Computed values

According to DFT-HSE06, the arsenic vacancy near the interface between HfO₂ and In-terminated InAs(001) (d = 1.9 Å from interface 1 on the InAs side, upper InAs (001) face with cation termination contacting HfO₂, 4×In coordination) (remark: one site in one model; a metastable level; not converged with the cell's size; this method missed its lab check; includes rebonding) has an ε_vert(+2→+1) − E_VBM(InAs) of 0.70 eV, a relaxation energy after the vertical transition from charge +2 to +1 of 0.70 eV and a ΔQ = (Σ m_i ΔR_i²)^½ between charge states +2 and +1 of 13.6 amu^½ Å. According to DFT-HSE06, H interstitial in the interfacial region of Al₂O₃ on In-terminated (001) InAs (2.1 Å into the InAs from interface 2, the lower cation-terminated (001) face of InAs against Al2O3, bonded to 1 As at charge +1, bonded to 1 In at charge -1) (remark: one site in one model; one charge is only metastable; includes a wider rearrangement of the stack; not converged with the cell's size; a charge may be bound only by the small cell; this method missed its lab check; includes rebonding) has an ε_vert(0→+1) − E_VBM(InAs) of 0.43 eV, a relaxation energy after the vertical transition from charge 0 to +1 of 0.61 eV and a ΔQ = (Σ m_i ΔR_i²)^½ between charge states +1 and 0 of 7.4 amu^½ Å.